Simulation summary

compound & space group & method & remark & alloy formation enthalpy from the P-62m parent compounds FeZn2Al6 and FeZn2Ga6 [meV/atom] \\
\hline
hexagonal FeZn2Al3Ga3 intermetallic & P-62m & PET-OMat-S (machine-learned potential) & doubtful: the cell and its end members may not have kept one structure & -7.932 \\